Calculated properties

Compound  Functional  Result
monoclinic Ta2Te3(20-1)/tetragonal Ni2B(110) stack  r2SCAN+rVV10  interface separation energy 1.65 J/m^2; minimum interfacial distance 2.40 Å; CPD 0.09 eV
trigonal Pr2O3(0001)/rhombohedral GeSb2Te4(0001) stack  r2SCAN+rVV10  interface separation energy 0.29 J/m^2; minimum interfacial distance 3.23 Å; interfacial dipole -0.01 eV